Calculated properties

| compound | case | functional | remark | result |
|---|---|---|---|---|
| indium interstitial close to the amorphous Al₂O₃/amorphous InGaZn₄O₇ interface | 1.6 Å into the amorphous InGaZn4O7 from interface 2, bonded to 5 O at charge +3, bonded to 4 O + 1 Zn at charge +1 | TASK | one site in one model; one charge is only metastable; the glass itself may hold the carrier; includes a wider rearrangement of the stack; the defect moves or rebonds away from this site; not converged with the cell's size; its depth differs with its charge; the same calculation in HSE06 missed its lab check | defect level (+3/+2) above EV of a-InGaZn₄O₇ 2.36 eV |
| oxygen interstitial close to the amorphous HfO₂/amorphous InGaZn₄O₇ interface | 1.6 Å into the amorphous HfO2 from interface 2, bonded to 1 O at charge +2, bonded to 1 Hf + 1 In + 2 Zn at charge -2 | TASK | one site in one model; a metastable level in HSE06; its depth differs with its charge; the same calculation in HSE06 missed its lab check | defect level (+1/0) above EV of a-InGaZn₄O₇ 1.15 eV |